| formula | symmetry | method | remark | result |
|---|---|---|---|---|
| BaO<sub>6</sub>U<sub>2</sub> | Pnma | r²SCAN+U | - | maximum on-site magnetic moment 0.91 μ_B; net magnetization 0.00 T; lowest energy among non-FM spin configurations, referenced to FM -7 meV per magnetic atom |
| La3Ir3O11 | Pn-3 | r²SCAN | the magnetic order is undecided | maximum on-site magnetic moment 0.44 μ_B; net magnetization 0.03 T; unsigned degree of spin polarisation at E<sub>F</sub> 41 %; lowest energy among non-FM spin configurations, referenced to FM -12 meV per magnetic atom |
| Al<sub>2</sub>C<sub>2</sub>Mn<sub>3</sub>V | P6<sub>3</sub>/mmc | GGA-PBEsol | the magnetic order is undecided | maximum on-site magnetic moment 0.50 μ_B; net magnetization 0.00 T; unsigned degree of spin polarisation at E<sub>F</sub> 0.00 %; lowest energy among non-FM spin configurations, referenced to FM -1 meV per magnetic atom |
| Ca<sub>4</sub>Fe<sub>3</sub>Mn<sub>2</sub>O<sub>24</sub>Y<sub>4</sub>Zr<sub>3</sub> | Cc | r²SCAN | - | maximum on-site magnetic moment 3.85 μ_B; net magnetization 0.00 T; lowest energy among non-FM spin configurations, referenced to FM -83 meV per magnetic atom |
| BMgNiO<sub>4</sub> | Pnma | HSE06 | the magnetic order is undecided | maximum on-site magnetic moment 0.87 μ_B; net magnetization 0.19 T; lowest energy among non-FM spin configurations, referenced to FM 0.0 meV per magnetic atom |
| CrMoF7 | P21 | r²SCAN+U+rVV10 | - | maximum on-site magnetic moment 2.38 μ_B; net magnetization 0.00 T; lowest energy among non-FM spin configurations, referenced to FM -6 meV per magnetic atom |
| MnFeGa2Rh4O12 | Pmm2 | r²SCAN+U | - | maximum on-site magnetic moment 3.68 μ_B; net magnetization 0.05 T |
| Ti4Mn4N | Pmna | r²SCAN | - | maximum on-site magnetic moment 2.87 μ_B; net magnetization 0.07 T; unsigned degree of spin polarisation at E<sub>F</sub> 51 % |
| Ca2RuO5 | P-1 | r²SCAN | - | maximum on-site magnetic moment 0.94 μ_B; net magnetization 0.00 T; lowest energy among non-FM spin configurations, referenced to FM -15 meV per magnetic atom |
| CoCr3Te6 | P-31m | r²SCAN | - | maximum on-site magnetic moment 3.26 μ_B; net magnetization 0.43 T; unsigned degree of spin polarisation at E<sub>F</sub> 80 %; lowest energy among non-FM spin configurations, referenced to FM 45 meV per magnetic atom |
| TlFeO(CO3) | Pbcm | r²SCAN+U | - | maximum on-site magnetic moment 3.83 μ_B; net magnetization 0.00 T; lowest energy among non-FM spin configurations, referenced to FM -110 meV per magnetic atom |
| Y2Sc2ZrP3 | C2221 | r²SCAN+rVV10 | - | maximum on-site magnetic moment 0.31 μ_B; net magnetization 0.00 T; unsigned degree of spin polarisation at E<sub>F</sub> 0.00 %; lowest energy among non-FM spin configurations, referenced to FM -22 meV per magnetic atom |
| Co<sub>5</sub>U | R-3m | r²SCAN | - | maximum on-site magnetic moment 2.15 μ_B; net magnetization 0.73 T; unsigned degree of spin polarisation at E<sub>F</sub> 60 % |
| Al<sub>2</sub>Hf<sub>3</sub>N<sub>5</sub> | P3m1 | r²SCAN | the magnetic order is undecided | maximum on-site magnetic moment 0.09 μ_B; net magnetization 0.00 T; unsigned degree of spin polarisation at E<sub>F</sub> 20 %; lowest energy among non-FM spin configurations, referenced to FM 3 meV per magnetic atom |
| MgMnVO4 | Imma | r²SCAN+U | - | maximum on-site magnetic moment 3.99 μ_B; net magnetization 0.00 T; lowest energy among non-FM spin configurations, referenced to FM -10 meV per magnetic atom |
| Cr2WO5 | C2/c | r²SCAN+U | - | maximum on-site magnetic moment 2.36 μ_B; net magnetization 0.00 T; lowest energy among non-FM spin configurations, referenced to FM -37 meV per magnetic atom |
| BiMgNi<sub>2</sub> | P3 | r²SCAN+rVV10 | the magnetic order is undecided | maximum on-site magnetic moment 0.77 μ_B; net magnetization 0.13 T; unsigned degree of spin polarisation at E<sub>F</sub> 34 %; lowest energy among non-FM spin configurations, referenced to FM 1 meV per magnetic atom |
| Ba<sub>6</sub>Si | P2<sub>1</sub>/m | r²SCAN | the magnetic order is undecided | maximum on-site magnetic moment 0.16 μ_B; net magnetization 0.01 T; unsigned degree of spin polarisation at E<sub>F</sub> 7 % |
| ZrMnP2S | Pmmn | r²SCAN+rVV10 | - | maximum on-site magnetic moment 3.82 μ_B; net magnetization 0.00 T; unsigned degree of spin polarisation at E<sub>F</sub> 0.00 %; lowest energy among non-FM spin configurations, referenced to FM -163 meV per magnetic atom |
| Fe3Si4O12 | P-1 | r²SCAN+U+rVV10 | - | maximum on-site magnetic moment 3.91 μ_B; net magnetization 0.00 T; lowest energy among non-FM spin configurations, referenced to FM -41 meV per magnetic atom |
| Ta3Fe3Co3ZnAl2 | Imm2 | r²SCAN | - | maximum on-site magnetic moment 1.47 μ_B; net magnetization 0.00 T; unsigned degree of spin polarisation at E<sub>F</sub> 0.00 % |
| LiMgMnMoO<sub>4</sub> | I-4m2 | r²SCAN+U | - | maximum on-site magnetic moment 4.15 μ_B; net magnetization 0.00 T; lowest energy among non-FM spin configurations, referenced to FM -139 meV per magnetic atom |
| YCoHfN3 | Pmmn | r²SCANh | - | maximum on-site magnetic moment 2.23 μ_B; net magnetization 0.00 T |
| FeLaO<sub>6</sub>ReSr | P4/mmm | r²SCAN+U | - | maximum on-site magnetic moment 3.85 μ_B; net magnetization 0.00 T; lowest energy among non-FM spin configurations, referenced to FM -324 meV per magnetic atom |